Calculated properties

1. GaRuY3 (space group Fmmm): DFT-r2SCAN average interband ε₂ between 800 and 2500 nm 37